Simulation summary

With hybrid DFT (HSE06), we obtain for the (110) surface of LaSc5Zn4 (P4/mmm) (4.7 Å film) a work function Φ of 3.37 eV.

With DFT (r2SCAN), we obtain for a (010) slab of La6SbTe3S2 (C2/m) (6.5 Å thick) a work function Φ of 2.31 eV.

Calculations on a (101) slab of W4Ti (I4/m) (8.6 Å thick) with hybrid DFT (HSE06) yield a work function Φ of 3.93 eV.

Calculations on a (100) slab of SnIrBaGe (P4/nmm) (10.5 Å thick) with DFT (LDA) yield a work function Φ of 3.13 eV.

Calculations on the (100) surface of Ta4FeCo (I422) (6.0 Å film) with vdW-DF2 yield a work function Φ of 4.01 eV.

Calculations on the (11-20) surface of VCo2Si3 (R3m) (5.6 Å film) with DFT (LDA) yield a work function Φ of 4.81 eV.

Calculations on a (100) slab of PtCo (P4/nmm) (10.7 Å thick) with DFT (PBEsol) yield a work function Φ of 4.89 eV.

With DFT (PBEsol), we obtain for a (010) film of Ti3V2C5 (about 8 Å thick) a work function Φ of 4.25 eV.

Calculations on a (10-10) slab of AlZn2Pd6La3 (P-3m1) (9.8 Å thick) with hybrid DFT (HSE06) yield a work function Φ of 3.43 eV.

With hybrid DFT (HSE06), we obtain for a (010) film of SnIn5Au3 (slab thickness ca. 14 Å, Miller indices {110} in the underlying cubic lattice, Al substitution at the outermost In positions) a work function Φ of 4.36 eV.

Calculations on a (010) film of Ni5Mg (about 11 Å thick, with platinum in place of the outermost nickel) with DFT (PBEsol) yield a work function Φ of 5.44 eV.

With DFT (PBEsol), we obtain for a (001) slab of IrBa2O4 (I4/mmm) (19.8 Å thick) a work function Φ of 2.02 eV.

Calculations on a (100) slab of Al2Ga5Zn4 (C2/m) (10.4 Å thick) with DFT (PBEsol) yield a work function Φ of 4.09 eV.

With r2SCAN+SOC, we obtain for the (111) surface of TiRh3 (Pm-3m) (11.0 Å film) a work function Φ of 4.65 eV.

Calculations on a neutral missing palladium atom (VPd) in a sheet of Pd2Se3 (cell size N_atoms = 20) with DFT (PBEsol) yield a work function Φ of 5.09 eV.

With DFT (r2SCAN), we obtain for a (101) slab of Al2Rh3Fe (P4/mmm) (11.2 Å thick) a work function Φ of 4.11 eV.

Calculations on a (100) slab of Hf4Se (I-42d) (16.5 Å thick) with DFT (r2SCAN) yield a work function Φ of 3.17 eV.

Calculations on a (110) slab of Cu5ScY4 (P4/mmm) (9.6 Å thick) with DFT (LDA) yield a work function Φ of 3.47 eV.

Calculations on the (110) surface of Mg3Zn2In (P4/mmm) (6.9 Å film) with hybrid DFT (HSE06) (remark: doubtful: the cells may differ in a second way, such as a distortion that only some of them made, so their differences needn't come from the stated change) yield a work function Φ of 3.97 eV.

With hybrid DFT (HSE06), we obtain for a (11-20) slab of Zr2Hf (P6/mmm) (9.9 Å thick) a work function Φ of 4.33 eV.

With DFT (PBEsol), we obtain for a (0001) film of Ca2Mg4Zn (about 15 Å thick (on the ordered crystal's own axes)) a work function Φ of 3.78 eV.

With DFT (r2SCAN), we obtain for the (100) surface of Nb7Mo (I4/mmm) (9.2 Å film) a work function Φ of 4.51 eV.

Calculations on a (010) slab of Sn4Cu2Ni (C2/m) (4.1 Å thick) with DFT (r2SCAN) yield a work function Φ of 4.59 eV.

Calculations on a (110) slab of GaIr4Sc5 (P4/mmm) (9.1 Å thick) with SG4 yield a work function Φ of 3.94 eV.

With DFT (r2SCAN), we obtain for a (001) slab of PtVB (Cmcm) (7.3 Å thick) a work function Φ of 4.55 eV.

With r2SCAN+rVV10, we obtain for a (10-11) slab of NiIr4 (R-3m) (9.3 Å thick) a work function Φ of 5.29 eV.

With HISS, we obtain for a (11-20) slab of Ni2Co3Ir (P3m1) (6.4 Å thick) a work function Φ of 4.23 eV.

Calculations on a (110) film of BiPdGd (about 12 Å thick, with yttrium in place of the outermost gadolinium) with hybrid DFT (HSE06) yield a work function Φ of 3.65 eV.

With HSE03+SOC, we obtain for the (110) surface of NiSbAs (Pmn21) (8.9 Å film) a work function Φ of 4.74 eV.

Calculations on the (11-20) surface of ScHfN2 (R-3m) (4.8 Å film) with HSE12s yield a work function Φ of 2.82 eV.

With DFT (r2SCAN), we obtain for the (110) surface of HfPdCuGa (F-43m) (4.4 Å film) a work function Φ of 4.20 eV.

Calculations on a (10-10) slab of Rh3Y2Si (P63/mmc) (4.7 Å thick) with DFT (r2SCAN) yield a work function Φ of 3.27 eV.